First-principles data

Li3Be2I7 (space group C2/m)
functional: r²SCAN+rVV10
formation energy from the elements: -1.0 eV per atom

Pb2Ru(CN)6 (space group P-3)
functional: r²SCAN+rVV10
energy of exfoliation: 45.8 meV Å⁻²

Zn2NBr (space group Pna2_1)
functional: r²SCAN+rVV10
formation energy from the elements: -0.5 eV per atom

Pt2InSb (space group P-3m1)
functional: r²SCAN
calculated bandgap: 0.0 eV

Hf3Zr3NiTe2 (space group P-62m)
functional: r²SCAN
calculated bandgap: 0.0 eV

Dion–Jacobson CsBa2Ta3O10
functional: r²SCAN
m*_DOS,e: 0.86 m₀
m*_e along the lightest axis: 0.30 m₀
interband spacing to the next-higher band at the electron band edge: 0.72 eV
hole density-of-states effective mass: 3.63 m₀
m_h* along the lightest direction: 1.32 m₀
vertical energy spacing from the valence band edge to the next band below: 0.00 eV

LuRh2In (space group Fm-3m)
functional: r²SCAN+rVV10
volume: 17 Å³/atom

AgO (space group Cccm)
functional: r²SCAN+rVV10
optical transmission window width above the lowest-energy plasmon: 0.28 eV
hyperbolic bandwidth: 0.33 eV
C*_ab: 19
CIE 1976 lightness (L*): 56
a*: -8
CIELAB b*: -17

PbSn3S4 (space group Cmc21)
functional: r²SCAN+rVV10
D_calc: 5.75 g cm⁻³
atomisation energy per atom: 3.79 eV per atom

Cs2LuF5 (space group Amm2)
functional: r²SCAN, of the electrons alone, at long wavelengths
optical index n: 1.516
birefringence: 0.009

rubidium metazirconate (space group Cmcm)
functional: r²SCAN+rVV10
volume: 19 Å³/atom

KAsF6 (space group F-43m)
functional: r²SCAN
formation energy from the elements: -2.6 eV per atom

LaBiI2Cl (space group P-3m1)
functional: r²SCAN
D_calc: 5.23 g cm⁻³
formation energy with respect to competing phases: 145 meV atom⁻¹
atomisation energy per atom: 3.54 eV per atom
electronic density of states at the Fermi level N(E_F): 0.02 per eV per atom

Cs4RbAu2Cl3 (space group Amm2)
functional: r²SCAN+rVV10
formation energy from the elements: -1.5 eV per atom

hexagonal lithium iodate
functional: HSE06
calculated bandgap: 5.1 eV
experiment: optical gap 4.0 eV (single crystal, approximate one-photon absorption edge)

MoCoP2 (space group P6_3/mmc)
functional: PBEsol
formation energy from the elements: -0.7 eV per atom